DFT results

r2SCAN meta-GGA gives YScAg2 [P4/mmm] a L* of 69, a CIE a* of 6, a b* (CIELAB color) of 2 and a chroma C* of 6. r2SCAN meta-GGA predicts that Pd1 S3 Se2 Y6 [C2/m] has a L* of 72, a CIE a* of 5, a b* (CIELAB color) of 26 and a chroma C* of 26.